First-principles data

We ran PBEsol ΔSCF on r²SCAN+rVV10 geometries on a Si atom (in a molecule with no bond to the surface; bonded to 3 H and N) of intact adsorbed SiH3(NiPr2) on amorphous SiO2 with 4.1 OH per nm² (coverage 0.69 per nm²) (remark: not checked against measurements; one small patch, and a learned potential made the glass; the surface is metastable, as it has a lower form; at best metastable, as a reacted form is lower) and found that its shift in Si 2p3/2 binding energy from that of Si bonded to 3 H and N in SiH₃(NiPr₂) vapor is 0.36 eV.